Crystal  System  Theory  Remark  Quadrupole coupling C_Q of ⁷¹Ga [MHz]
am-InGaZnO$_{4}$  Ga atom (bonded to 5 O; 3.87 Å from the defect) at an O vacancy (charge 0; the missing O was bonded to 1 In, 1 Ga and 1 Zn; nearest metals In at 1.6 Å, Ga at 1.7 Å, Zn at 2.2 Å, Zn at 3.0 Å and Ga at 3.6 Å)  LAK on r²SCAN geometries  such values missed their lab check; a learned potential made the glass  -15.8